Simulation summary

* indium hafnium oxide In2Hf2O7 [No. 12], (010) face, 9.0 Å thick: DFT-PBE calculated band gap 2.78 eV